DFT results

InGaZnO$_{4}$ (amorphous, low density, 4.75 g/cm³), O atom (bonded to 1 In and 3 Zn; 3.28 Å from the defect) at an O vacancy holding one H (charge -1; as H on metal; the missing O was bonded to 3 In; nearest metals In at 1.6 Å, In at 1.9 Å, In at 2.1 Å, Zn at 3.0 Å and Zn at 3.3 Å) / HSE06 on r2SCAN geometries (remark: such values missed their lab check; a learned potential made the glass; it may ionize in a larger cell; metals trap two of the electrons, and in HSE06 such forms are almost never as stable as charge +1) / ¹⁷O NMR quadrupolar coupling parameter C_Q: 2.53 MHz